Simulation summary

Compound; Symmetry; Case; Method; Result
Pd7Ag6; R-3m; -; EAM (force field); mean atomic volume 16.4 Å3/atom
W-Ru-Ni compound WRuNi2; I-4m2; (100) face, 3.7 Å thick layer; r²SCAN; surface energy σ 3.00 J m-2